DFT results

## AuCuFe2Bi2 [P-4m2], (001) surface, 15.2 Å film
PBE results
avg. NN distance rNN: 2.713 Å
slab thickness d between the centres of the outermost atoms: 12.81 Å
minimum distance between any two atoms: 2.634 Å

## Br1 Cl1 Cs2 [P4/mmm, #123]
revPBE results
hole effective mass (harmonic mean over directions): 1.072 m₀

## Al1 As2 In3 P2 [R3m, #160], In_As× (next to 1 Al and 3 In), 32-atom cell
PBE results
average nearest-neighbor outward relaxation at the defect site: 0.123 Å
maximum displacement of a host atom from its unrelaxed position: 0.274 Å

## HfMoFe2Sb2 [R3m], (11-20) surface, 8.4 Å film
PBEsol results
remark: doubtful
electron work function: 4.3 eV

## TiVSi4 [Amm2], (010) surface, 7.0 Å film
PBE results
avg. NN distance rNN: 2.454 Å
slab thickness d between the centres of the outermost atoms: 5.657 Å
minimum distance between any two atoms: 2.376 Å

## sodium platinum oxide Na2PtO3 [Fddd, #70], Al_Pt, 1 in 4
PBE results
computed largest gap near EF: 1.582 eV
computed energy gap between occupied and unoccupied states: 0.000 eV

## cobalt zinc oxide CoZnO3 [R-3, #148]
PBE results
max. atomic spin moment ms: 0.667 μB

## lithium indium diselenide (LiInSe2) [Pna2_1, #33], (010) face, 4.2 Å film
PBEsol results
ionization energy: 6.2 eV

## As1 P1 Ru2(010) surface [Pmc2_1, #26], 19.4 Å film
vdW-DF-cx results
electron work function: 4.0 eV

## WMo3Se8 [P-6m2], neutral Se interstitial, 36-atom cell
PBE results
computed largest gap near EF: 0.499 eV
computed energy gap between occupied and unoccupied states: 0.499 eV

## monoclinic InGaO3(001) surface [C2/m, #12], 17.7 Å film
rev-vdW-DF2 results
computed lowest direct band-gap energy E_dir: 0.604 eV
lab value: bulk InGaO3 (β-Ga2O3 type, C2/m): band gap = 3.3 eV (approximate)

## S2 Se2 Ta1 W1 [P-6m2, #187]
WC results
remark: doubtful
density of states within about 0.4 eV of the Fermi energy: 0.383 states/eV per atom

## zirconium platinum silicide ZrPt3Si4 [Pm, #6]
optB86b-vdW results
density of states within about 0.4 eV of the Fermi energy: 0.468 states/eV per atom

## MnCo [P4/mmm]
MEAM (force field) results
polycrystalline shear modulus in the Voigt-Reuss-Hill approximation: 58.37 GPa
E_Hill: 157.7 GPa
Poisson's ratio νH in the Hill approximation: 0.351
vL (polycrystal): 5.540 km s⁻¹
transverse wave speed cT in a polycrystalline solid: 2.657 km s⁻¹
Debye temperature from elastic constants: 394.8 K

## Ge3 Si3 Sn2 [Cm, #8]
SevenNet-l3i5 (machine-learned potential) results
polycrystalline shear modulus in the Voigt-Reuss-Hill approximation: 26.68 GPa
E_Hill: 69.86 GPa
Poisson's ratio νH in the Hill approximation: 0.309
empirically estimated Vickers hardness: 4.028 GPa

## Mn-Fe-Ni compound MnFeNi2 [Pmmm, #47], (110) face, 8.3 Å film
PBE results
density of states within about 0.2 eV of the Fermi energy: 0.727 states/eV per atom
spin polarisation in the vicinity of the Fermi level: -48.73 %
max. atomic spin moment ms: 3.738 μB

## Na3 O9 Sb1 Ta2 [P-3m1, #164]
SevenNet-l3i5 (machine-learned potential) results
average volume per atom: 13 Å³ per atom

## hafnium tantalum telluride HfTaTe4 [P2/m, #10], two-dimensional crystal, 4 layers
LDA results
electron work function: 4.8 eV

## PbFCl-type BaFCl, S_Cl, 1 in 8
PBEsol results
total spin magnetic moment of the cell: 1 μB
max. atomic spin moment ms: 0.431 μB

## Pt3 S1 Se7 Ti1 [P3m1, #156], V_Se× (site 5 of 7), 36-atom cell
PBE+D3(BJ) results
remark: doubtful
density of states within about 0.4 eV of the Fermi energy: 0.284 states/eV per atom
spin polarisation in the vicinity of the Fermi level: 22.87 %

## Bi6Sb2Se7S5, sheet
HSE06@PBE results
remark: doubtful
ionization energy: 6.2 eV

## Se1 Te1 Zr1 [P-6m2, #187], Te_Se×, 24-atom cell, from the pure elements
SevenNet-0 (machine-learned potential) results
remark: doubtful: it includes the strain energy of another functional's geometry
E_f: 0.7 eV

## T2-MgAl2C2 [P-3m1], (10-11) surface, 5.2 Å film
PW91 results
computed band gap: 1.4 eV

## MgB2TiO6 [R-3], Bi substituting for Ti, 1 in 4
PBEsol results
ΔE_sub: 6.9 eV

## B1 Ga1 Sb2 [P-4m2, #115], Sb_Ga×, 64-atom cell
HSE03 results
remark: doubtful
total spin magnetic moment of the cell: 0.052 μB

## yttrium aluminum silicide Y2AlSi2 [C2/m, #12], Y_Al×, under +1.5% of biaxial strain in the (001) plane, 35-atom cell
PBEsol results
density of states within about 0.4 eV of the Fermi energy: 0.452 states/eV per atom

## K-Ba-Sr-Ca compound K2Ba3SrCa2 [R3m, #160]
LDA results
remark: doubtful: it includes the strain energy of another functional's geometry
energy relative to the composition-weighted average of K2Ba3Sr3 and K2Ba3Ca3 in their R3m forms: -4.153 meV per atom

## WSSe [R3m], sheet, 2 layers
PBE+D3(BJ) results
cleavage energy Ecl: 0.6 J m-2

## Ga1 In3 S2 Se2 [P3m1, #156], Pb_Ga, under -3% of biaxial strain in the (0001) plane, 1 in 4
PBE+D3 results
remark: doubtful: it includes the strain energy of another functional's geometry
ΔE_sub: 1.5 eV

## lead sulfite (PbSO3) [Pnma, #62], (001) face, 13.5 Å film
PBEsol results
ionization energy: 6.1 eV

## GaTe, neutral Te vacancy in a sheet, under +2.4% of biaxial strain in its plane, 36-atom cell
HSE06 results
computed largest gap near EF: 0.664 eV
computed energy gap between occupied and unoccupied states: 0.664 eV

## rock-salt scandium nitride(110) surface [Fm-3m, #225], 7.9 Å film
RPBE results
density of states within about 0.2 eV of the Fermi energy: 0.116 states/eV per atom